First-principles data

Formula, Symmetry, System, Method, Result
CrF5, C2/c, -, r²SCAN+U+rVV10 shifted to the HSE06 gap, calculated E_onset − E_g 0.06 eV; threshold energy for direct absorption of 10 per micrometer 4.15 eV; direct absorption coefficient at 589 nm 0.00 per μm; ideal PCE at 0.5 μm absorber thickness (direct transitions only) 9.9 %
Th7Os3, P63mc, 189Os Mössbauer spectrum, r²SCAN, δ(Os) relative to the ¹⁸⁹Ir source -2.30 mm/s